Formula  Space group  Case  Functional  Remark  Result
CdNa2Te2  Ibam  (010)-oriented surface  r²SCAN+rVV10  -  ionization potential 5.03 eV
W3Bi2Sr2SiO16  P-4  -  r²SCAN+rVV10  -  shear modulus μ 37 GPa; Young's modulus E 97 GPa
SnSc2Te  I4_1/amd  -  r²SCAN+rVV10  -  calculated density 5.51 g cm⁻³; formation energy ΔE_cp relative to the most competing phases 36 meV per atom; cohesive energy E_c 4.64 eV atom⁻¹; DOS at E_F 0.18 per eV per atom
SnPtNb  F-43m  -  r2SCAN  -  bulk modulus B 160 GPa
Ga3Ni2Li2  C2/m  (001)-oriented surface, NM calculation  r2SCAN  -  vacuum work function 3.38 eV
Mo3K2O10  Pnma  -  r2SCAN  -  magnetic moment 0.00 Bohr magnetons per atom
Al2MgTe4  Aem2  (102)-oriented surface  r²SCAN+rVV10  may be polar  E_surf 0.54 J m-2
WBi2O6  Aea2  (110)-oriented surface  r2SCAN  -  E_surf 0.65 J m-2